baddeleyite-type HfO<sub>2</sub>, Lu<sub>Hf</sub>–Lu<sub>Hf</sub> pair, charge -1, spin 1/2, about C1 symmetry, nucleus: O with 2 Hf at 2.00 to 2.09 Å and 1 Lu at 2.16 Å, 2.81 Å from the atom with the most spin
functional: HSE06
remark: this charge is never the stable one
¹⁷O A-tensor eigenvalue of smallest magnitude: -0.57 MHz
¹⁷O principal hyperfine coupling constant (middle by magnitude): -0.69 MHz
largest-magnitude principal value of the ¹⁷O hyperfine tensor: -14.9 MHz
core spin-polarisation contribution to A<sub>iso</sub>(¹⁷O): 3.81 MHz